Calculated properties

| Crystal | System | Functional | Remark | Result |
|---|---|---|---|---|
| ordinary Ge–Ge bond with 2 extra H atoms near the interface of GeO2 with Ge(001) | at a depth of 1.1 Å in the Ge from interface 1 | HISS | one site in one model; the passivant doesn't stay bonded at the defect; its depth differs with its charge; the same calculation in HSE06 missed its lab check | E(+2/0) − E_V, with E_V of Ge 0.23 eV |
| interstitial O atom near the interface of a HfO2 layer on Ge(001) | 1.1 Å into the Ge from interface 1, the upper (001) face of Ge against HfO2, bonded to 2 Ge at charge +2, bonded to 1 Ge + 1 Hf at charge -2 | TASK | one site in one model; includes a wider rearrangement of the stack; not converged with the cell's size; the same calculation in HSE06 missed its lab check | E(+2/0) − E_V, with E_V of Ge 0.20 eV |
| near-interface Ge vacancy in pseudomorphic Ge on Si(001) | 3.6 Å into the Ge from interface 1, at a site bonded to 4 Ge | HISS | one site in one model; the same calculation in HSE06 missed its lab check | E(0/-1) − E_V, with E_V of Ge 0.21 eV; E(-1/-2) − E_V, with E_V of Ge 0.49 eV |
| an O vacancy near the interface of Al2O3 on Ge(001) | 0.4 Å into the amorphous Al2O3 from interface 1, the upper (001) face of Ge against Al2O3, at a site bonded to 1 Al + 2 Ge | HISS | one site in one model; a metastable level in HSE06; includes a wider rearrangement of the stack; the carrier is trapped on other atoms nearby; its rebonding leaves an atom further out short of a bond; the same calculation in HSE06 missed its lab check | E(-1/-2) − E_V, with E_V of Ge 0.79 eV |